gaseous Mo(NH3), name: amminemolybdenum; ωB97M-V//ωB97X-D3(BJ) (remark: a ground state's spin is unsure); energy change of the anion on relaxation from the neutral geometry (anion consists of weakly bound fragments) -0.26 eV